DFT results

SbSe2 [#12] | r²SCAN+rVV10 | volume per atom: 27.5 Å^3/atom
hafnium diarsenide [#129] | DFT (r2SCAN) | compression modulus: 122 GPa